{"formula": "Rh0.25Pb0.75O2", "sg": "P42/mnm, #136", "case": "random solid solution", "xc": "r2SCAN", "mean magnitude of m_s(Rh) inside atomic spheres [μB]": 0.52}
{"formula": "Y0.625Gd0.375AlO3", "sg": "Pnma, #62", "case": "random solid solution", "xc": "r2SCAN", "mean magnitude of m_s(Gd) inside atomic spheres [μB]": 6.86}
{"formula": "Ga0.875Fe0.125As", "sg": "F-43m", "case": "random alloy", "xc": "r2SCAN", "remark": "HSE06's gap comes out narrower than the semilocal one, so one of them is wrong", "mean magnitude of m_s(Fe) inside atomic spheres [μB]": 3.44}
{"formula": "Fe0.25Ni0.75Ta2O6", "sg": "P42/mnm, #136", "case": "random solid solution", "xc": "r2SCAN+U", "mean magnitude of m_s(Ni) inside atomic spheres [μB]": 1.71, "mean magnitude of m_s(Fe) inside atomic spheres [μB]": 3.47}
{"formula": "FeCrO3", "sg": "R-3c, #167", "case": "random solid solution", "xc": "r2SCAN+U", "mean magnitude of m_s(Fe) inside atomic spheres [μB]": 3.89, "mean magnitude of m_s(Cr) inside atomic spheres [μB]": 2.35, "mean magnitude of m_s(O) inside atomic spheres [μB]": 0.07}
{"formula": "Ta0.5Mo0.5Se2", "sg": "P63/mmc, #194", "case": "random solid solution", "xc": "r2SCAN+rVV10", "mean magnitude of m_s(Mo) inside atomic spheres [μB]": 0.13}
{"formula": "La0.25Y0.75CoO3", "sg": "Pnma, #62", "case": "random solid solution", "xc": "r2SCAN+U", "mean magnitude of m_s(Co) inside atomic spheres [μB]": 2.90, "mean magnitude of m_s(O) inside atomic spheres [μB]": 0.05}
{"formula": "YV0.25Mn0.75O3", "sg": "Pnma", "case": "random alloy", "xc": "r2SCAN+U", "mean magnitude of m_s(Mn) inside atomic spheres [μB]": 3.37, "mean magnitude of m_s(V) inside atomic spheres [μB]": 1.46}